[GGA-PBEsol] In4AgAu3As8 (No. 2): formation energy = -0.1 eV per atom
[r2SCAN+rVV10] HfAgGe2 (No. 129): density of states within about 0.2 eV of the Fermi level = 0.377 states/eV per atom
[HSE] ScHf2Zr3N6 (C2/m), (010) surface, 4.8 Å film: density of states within about 0.2 eV of the Fermi level = 0.412 states/eV per atom
[WC] AlSnO3 (No. 162), Ge substitutional on Al, 1 in 6: calculated widest gap near the Fermi level = 1.456 eV, calculated gap between filled and empty levels = 0.000 eV
[r2SCAN+D3(BJ)] Mg5ZnN4 (No. 59), C substitutional on N (6-fold site), 1 in 16: net spin moment of the cell = 1 μB, largest spin moment on one atom = 0.474 μB
[MACE-MPA-0+D3(BJ) (machine-learned potential)] BaTa2O6 (No. 162): volume = 16 Å³ per atom
[HISS] CuGa2AsTe2, thin film exposing the (100) face, about 10 Å thick (on the ordered crystal's own axes), with Sb for the outermost As: electron affinity = 4.0 eV
[PET-OMAD-S+D3(BJ) (machine-learned potential)] AlAsSe3 (No. 12), I substitutional on Se (next to 2 Al and 1 As), 1 in 18 (remark: doubtful: it relaxed to a cell whose proportions differ from the given one's by over 8%): substitution energy = -0.2 eV
[GGA-PBEsol] Sc4CSeS (No. 74): formation energy = -1.3 eV per atom
[GGA-PBEsol] Ta3Nb8 (No. 12) (remark: without LO-TO splitting): highest zone-center phonon frequency = 205 cm⁻¹
[r²SCAN] MgMnPd6 (I4mm), (100) surface, 5.8 Å film: calculated band gap = 0.0 eV
[r²SCAN] α-NbPt3, (100) facet, 6.8 Å film: density of states within about 0.2 eV of the Fermi level = 0.422 states/eV per atom
[HSE] In5Ga3As8 (R3), Si substituting for Ga, 1 in 6: calculated gap between filled and empty levels = 0.000 eV
[rVV10] Hf4ZrS8Te2 (No. 12), atomically thin sheet, 2 layers: cleavage energy = 0.3 J/m²
[r²SCAN] MoW4Al (C2/m): bulk modulus = 261 GPa
[GAM] Ga3NPSb (No. 8), (010) facet, 7.5 Å film: calculated band gap = 1.3 eV
[HSE] La5NiTe2 (No. 55), (100) facet, 8.1 Å film: density of states within about 0.2 eV of the Fermi level = 1.058 states/eV per atom
[r²SCAN] Li3H3N2 (Pm), neutral N vacancy (4-fold site), 32-atom cell: net spin moment of the cell = 1 μB, largest spin moment on one atom = 0.136 μB
[r2SCAN+rVV10] ScTaFe4 (No. 216), neutral Ta on the Sc site, 24-atom cell, from the pure elements: formation energy = 0.3 eV
[HSE] Ba2SbSnP (No. 11), (100) facet, 22.1 Å film: surface energy = 0.3 J/m²
[r²SCAN] Zr4SnC2Sb (P-6m2), neutral Zr vacancy (site 1 of 2), 32-atom cell: density of states within about 0.4 eV of the Fermi level = 0.376 states/eV per atom
[optB88-vdW] Hf2CN4 (No. 164): volume = 12 Å³ per atom
[r²SCAN] Sr2Ca2Au (No. 12), Ba substitutional on Sr, 1 in 12 (remark: doubtful: the cells may differ in a second way, such as a distortion that only some of them made, so their differences needn't come from the stated change): lattice constant a = 8.483 Å, lattice constant b = 13.82 Å, lattice constant c = 8.084 Å, mean distance from the doped site to its nearest neighbour = 3.223 Å, change in volume per atom = 1.218 %
[HSE06+D3(BJ)] WMo3S8 (No. 187): calculated widest gap near the Fermi level = 1.393 eV, calculated gap between filled and empty levels = 1.393 eV
[HISS] BaMgAu2Zn2 (No. 164): calculated band gap = 0.0 eV
[HSE] Ca2PtAuN (No. 123), P substitutional on N, 1 in 8: substitution energy = 0.2 eV
[LAK] CuMnTe2 (No. 115): density of states within about 0.4 eV of the Fermi level = 0.436 states/eV per atom, spin polarisation near the Fermi level = 69.54 %, largest spin moment on one atom = 4.224 μB
[PET-OMat-S (machine-learned potential)] Zn3GaAl12 (No. 123), neutral Ga on the Al site (site 5 of 5), 32-atom cell, from the pure elements: formation energy = 0.1 eV
[vdW-DF3-opt1] La2Pt2SbP (No. 156), neutral Sb vacancy, 24-atom cell: density of states within about 0.4 eV of the Fermi level = 0.484 states/eV per atom
[HSE] YRh2Bi2 (Pmmn): calculated band gap = 0.0 eV
[BEEF-vdW] ScTl2InBr6 (R3), Se substituting for Br (site 2 of 2), 1 in 18: net spin moment of the cell = 1 μB, largest spin moment on one atom = 0.277 μB
[HSE] zinc-blende AlAs (No. 216), Nb substitutional on Al, 1 in 27: net spin moment of the cell = 2 μB, largest spin moment on one atom = 1.361 μB